First-principles data

We ran r²SCAN on the (001) surface of MgRe2Al in P4mm and found that its surface energy per unit area is 1.1 J m-2.

We ran G0W0 with spin-orbit coupling on zinc pyroarsenate (Zn2As2O7) in C2/c and found that its calculated E_gap is 5.1 eV.

When Ti3NbGaGe7 in Pmm2 is calculated with r²SCAN, the net magnetic moment μ is 0.0 μB/atom.

When Pb3Al4O9 in Cmm2 is calculated with HSE, the formation energy per atom is -2.3 eV atom⁻¹.

We ran r²SCAN on the (10-12) surface of AcBeGe in P63/mmc (remark: on (10−12), C next to Ac, H to Ac and Be) and found that its r2SCAN activation energy for CH4 dissociation from the gas phase is 0.56 eV, its dissociation barrier of adsorbed CH4 (r2SCAN) is 0.81 eV, its ETS for CH4 dissociation in r2SCAN is 0.56 eV and its adsorption energy ΔE_ads of CH4 dissociated into neighboring fragments, calculated with r2SCAN is -0.34 eV.

When Ni7CoOSe15 in P1 is calculated with r²SCAN, the calculated density is 6.41 g/cm3, the energy relative to competing phases is 79 meV atom⁻¹ and the cohesive energy per atom is 3.57 eV atom⁻¹.

We ran r²SCAN on a neutral Se vacancy defect (Vac_Se) in Sr4Al2Sb2Se3 in R-3m and found that its change in total supercell magnetisation on introducing a vacancy is 0.00 Bohr magnetons.

We ran r²SCAN on the (001) surface of Mg5RhPd5Bi in P4/nmm and found that its adsorption energy of intact H2S (r²SCAN) is -0.17 eV.

When CuAsSe in Pbcn is calculated with r²SCAN, the net magnetic moment μ is 0.0 μB/atom.

We ran r2SCAN+rVV10 on La2SnO2S3 in Pnma and found that its calculated density is 5.33 g/cm3, its energy relative to competing phases is -32 meV atom⁻¹ and its cohesive energy per atom is 5.77 eV atom⁻¹. When La2SnO2S3 (orthorhombic) is measured, the density is 5.37 g/cm³ (single crystal, calculated from lattice parameters).

We ran the study of a defect (r2SCAN, along one configuration coordinate) on P replacing S (P_S) in Mg4HgS5 in I-4 and found that its room-temperature linewidth of the acceptor emission band is 0.42 eV and its Huang-Rhys factor of the defect is 15.4.

When RbLiO2 in Pnma is calculated with r²SCAN, the shear elastic modulus is 21 GPa and the Young's modulus is 55 GPa.

We ran GGA-PBEsol on the (001) surface plane of dirubidium molybdate (Rb2MoO4) in Pnma (remark: perhaps lowered by a distortion) and found that its surface energy per unit area is 0.2 J m-2.

We ran r2SCAN+rVV10 on Li3CuCd6 in P21/m and found that its volume is 18 Å³ per atom.

We ran r²SCAN on a Ti4NiCd4(110) slab in I4/mmm and found that its electron work function is 4.0 eV.

When K2CuAs in Cmcm is calculated with r2SCAN+rVV10, the calculated density is 3.33 g/cm3, the energy relative to competing phases is -27 meV atom⁻¹ and the cohesive energy per atom is 2.71 eV atom⁻¹.

We ran PET-MAD on Zr6SiSb2 in P-62m (temperature: 1800) and found that its thermal expansion anisotropy (α_max − α_min along the cell axes) from 300 K to 1800 K in MD with a universal potential is 4.7 ×10⁻⁶ K⁻¹.

When Ag8PbMg16CdGa6S32 in P-42m (carriers: electrons) is calculated with HSE06 with spin-orbit coupling where it matters, over all directions, the effective mass of electrons is 1.82 mₑ.

We ran HSEsol on CuP15 in P2_1/c and found that its calculated minimum direct band gap is 1.98 eV, its calculated density is 2.64 g/cm3 and its energy relative to competing phases is 13 meV atom⁻¹.

We ran r²SCAN on ZnSc3N2 in P6_3/mmc and found that its shear elastic modulus is 63 GPa and its Young's modulus is 162 GPa.

We ran r²SCAN on TaBO4 in I41/amd and found that its compression modulus is 299 GPa.

When RhSn10Ge4SbO32 in F222 is calculated with HSE, the volume is 11 Å³ per atom.

When an AgCu9Be5Si5Te20(121) slab in I-4 is calculated with r2SCAN+rVV10, the surface energy per unit area is 0.6 J m-2.

We ran r²SCAN on an Ag2HgSnS4(001) slab in I-42m (remark: may be polar) and found that its surface energy per unit area is 0.9 J m-2.